{"formula": "TiV5Mo2", "sg": "I4/mmm", "xc": "r²SCAN", "DOS near EF (about ±0.2 eV) [states/eV per atom]": 1.503}
{"formula": "TaMoCo4Al2", "sg": "P4/mmm", "xc": "OFR2", "DOS near EF (about ±0.2 eV) [states/eV per atom]": 0.338, "spin polarization around the Fermi energy [%]": 86.55, "max. atomic spin moment ms [μB]": 1.141}
{"formula": "Ba₂IrCuO₆", "sg": "#87", "case": "under biaxial strain of +3% in the (100) plane", "xc": "PBEsol", "remark": "doubtful: a missing or small moment may come from starting with too little spin, or none", "DOS near EF (about ±0.2 eV) [states/eV per atom]": 1.054, "max. atomic spin moment ms [μB]": 0.000, "ΔE vs. the undeformed cell [meV/atom]": 13.46}
{"formula": "BaRh2O6", "sg": "P-31m", "xc": "SCAN", "remark": "doubtful: the average over energy may be far from the value at the Fermi level itself, and can even change the other way", "DOS near EF (about ±0.2 eV) [states/eV per atom]": 0.514}